Task: estimate the r2SCAN meta-GGA result for hexagonal LiTaO2 [P6_3/mmc, no. 194].
Answer: calculated energy gap 2.13 eV